Simulation summary

r2SCAN meta-GGA run on CsAcSeTe [R3m, no. 160] finished: enthalpy of formation = -1.94 eV per atom
MACE-MPA-0+D3(BJ) (machine-learned potential) run on ordered MgS0.25Se0.5Te0.25 [Pmm2, no. 25] finished: enthalpy of formation = -1.19 eV per atom